Formula & Symmetry & Case & Theory & avg. NN distance r$_{NN}$ [Å] & Film thickness (nucleus to nucleus) [Å] & Closest atom–atom distance [Å] \\
\hline
ScAu2Si & Cmcm & (001) surface, 3.5 Å film & PBEsol & 2.611 & 2.824 & 2.602 \\